Calculated properties

formula  symmetry  system  method  remark  result
Ti2NbPd  P4/mmm  -  optB86b-vdW  -  density of states within about 0.2 eV of the Fermi level 0.879 states/eV per atom; mean Fermi velocity 3.578 10⁵ m/s
(100)-oriented Cu8Ge surface  No. 139  11.4 Å film  PET-OMat-S (machine-learned potential)  -  surface energy 1.55 J/m²
CrCo3  No. 194  -  LDA+SOC  -  net magnetic moment 0.00 μB per atom
Y2AuCuSi2  P-6m2  Ni substituting for Cu, 1 in 4  DFT-HSE06  -  density of states within about 0.4 eV of the Fermi level 0.221 states/eV per atom
Hf3Ru2Pd  P4/mmm  -  PET-OMAD-S (machine-learned potential)  -  formation energy -0.71 eV per atom
In6GaAlN8  No. 6  neutral native N interstitial, 32-atom cell  DFT-r2SCAN  -  net spin moment of the cell 1.031 μB; largest spin moment on one atom 0.345 μB
Au3Ag7Sn  No. 156  neutral native Sn interstitial, 33-atom cell  DFT-HSE06  -  density of states within about 0.4 eV of the Fermi level 0.248 states/eV per atom
Ta2Se  No. 129  Ge incorporated on the Ta sublattice (13-fold site), 6.25% Ge  optB88-vdW  -  density of states within about 0.4 eV of the Fermi level 0.503 states/eV per atom
MgLaSi2  I41/amd  Zr substituting for La, 1 in 8  DFT-HSE06  -  density of states within about 0.4 eV of the Fermi level 0.223 states/eV per atom
Al7As2Sb5  Cm  -  DFT-HSE06  -  calculated widest gap near the Fermi level 1.020 eV; calculated gap between filled and empty levels 1.020 eV
Mg2SeTe  No. 123  -  DFT (LDA)  doubtful: it includes the strain energy of another functional's geometry  formation energy -1.01 eV per atom
(11-20)-oriented Co3Cu surface  No. 166  6.1 Å film  DFT-PBEsol  -  density of states within about 0.2 eV of the Fermi level 1.040 states/eV per atom; spin polarisation near the Fermi level -69.78 %; largest spin moment on one atom 1.871 μB
(10-10)-oriented Hf2RuAl3 surface  No. 194  4.5 Å film  vdW-DF-cx  doubtful: it includes the strain energy of another functional's geometry  surface energy 2.11 J/m²
Mg2PdAu8  C2/m  -  DFT-PBEsol  -  elastic Debye temperature 209.5 K
Mg3Cd2Zn3O8  No. 6  neutral Mg vacancy (site 3 of 3), 32-atom cell  DFT-r2SCAN  -  mean outward shift of the defect site's first shell of neighbours 0.209 Å; largest shift of a host atom 0.301 Å
Ru2CoAl2  No. 139  -  DFT-r2SCAN  doubtful  density of states within about 0.2 eV of the Fermi level 0.341 states/eV per atom; spin polarisation near the Fermi level -1.24 %
(11-20)-oriented Ge2HfTiO6 surface  No. 160  8.4 Å film  DFT-HSE06  -  mean distance to the nearest neighbour 1.818 Å; distance between the film's outermost nuclei 11.18 Å; shortest distance between two atoms 1.723 Å
Cs3Ag3AsP  No. 160  -  DFT-HSE06  -  elastic Debye temperature 121.4 K
Cs4TeSSe4  No. 8  -  DFT-PBEsol  -  hole mass (harmonic mean over directions) 1.800 m_e
Hf2Pd2Au  -  (001)-oriented film, about 10 Å thick (on the ordered crystal's own axes), with Ag for the outermost Au  DFT-HSE06  -  calculated band gap 0.00 eV
Rb3PtH5  No. 127  Ga incorporated on the Pt sublattice, 1 in 4  DFT-HSE06  -  lattice constant a 8.030 Å; lattice constant c 5.916 Å; mean distance from the doped site to its 4 nearest neighbours 1.596 Å; change in volume per atom 4.618 %
Zr2NiGeSi  No. 12  -  r²SCAN+rVV10  -  volume 16.3 Å³ per atom
In3PSb2  Cm  (010) surface, 6.7 Å film  WC  -  electron affinity 4.32 eV
(11-20)-oriented In2Al2NP3 surface  No. 156  3.8 Å film  mTASK  -  ionization potential 5.72 eV
(001)-oriented Ag8Al surface  No. 139  4.1 Å film  DFT-HSE06  doubtful: it includes the strain energy of another functional's geometry  surface energy 0.91 J/m²
MAX-phase Mo2GaC  -  In incorporated on the Mo sublattice, 1 in 16  DFT-PBEsol  -  density of states within about 0.4 eV of the Fermi level 0.570 states/eV per atom
Y3Sc4N7  No. 44  Si incorporated on the N sublattice (site 3 of 7), 1 in 14  DFT-PBEsol  -  substitution energy 5.50 eV
B3As2Sb  No. 119  Sn incorporated on the As sublattice, 1 in 10  DFT-HSE06  -  calculated widest gap near the Fermi level 1.330 eV; calculated gap between filled and empty levels 0.000 eV
(10-11)-oriented KRuO3 surface  No. 166  8.9 Å film  DFT-HSE06  doubtful  calculated band gap 0.60 eV
Na2CaSnBr6  No. 146  neutral H interstitial, 30-atom cell, from the pure elements  DFT-HSE06  doubtful: it includes the strain energy of another functional's geometry  formation energy 2.08 eV
AcPtI  -  sheet  DFT-PBEsol  -  electron affinity 4.01 eV
(101)-oriented La4RhPd surface  No. 124  4.7 Å film  HSEsol  -  calculated band gap 0.00 eV